Formula  Space group  Case  Functional  Remark  Result
Al3Sc  Pm-3m  Y migration by the vacancy mechanism, starting from Y on Al's site and a vacancy of Al, whose lowest pair has Y moved to Sc's site  PBEsol on r2SCAN geometries  not checked against measurements; the host rearranges differently round the pair and the lone vacancy  solute–vacancy binding energy (positive = attractive) 0.72 eV
reaction Rh(Cp)* → Rh(cyclo[CCHCHCHCH])* + H* on Al/Rh-terminated RhAl(110) precovered with 2.0 Al(CH3) per nm²  -  supercell area of 1.01 nm²  r2SCAN+rVV10//rev-vdW-DF2  this method puts whole depositions too far uphill; an adsorbed state may be short-lived  surface reaction energy ΔE, each adsorbate in its own cell 0.48 eV
the reaction CHCHCCHCH* + O* → CHCHCCHC* + OH* on Ir(100)  -  -  harmonic transition-state theory on RPBE//rev-vdW-DF2  -  log10 of the reverse rate coefficient in s⁻¹ per surface site at 300 °C, for unit coverages of the reacting species 10.9
tetragonal strontium titanate  -  point defect Ag(Ti), charge 0, spin 1/2, about C1 symmetry, nucleus: Sr with 12 O at 2.57 to 2.95 Å, 3.39 Å from the atom with the most spin, mean of 2 alike  DD-PBE0 on HSE06 geometries  this charge is never the stable one; some of the distortion may be the host's own; the isotropic part lacks core polarization  isotropic hyperfine interaction constant A_iso for ⁸⁷Sr 0.73 MHz; b(⁸⁷Sr) (hyperfine convention A∥ = a + 2b) -0.02 MHz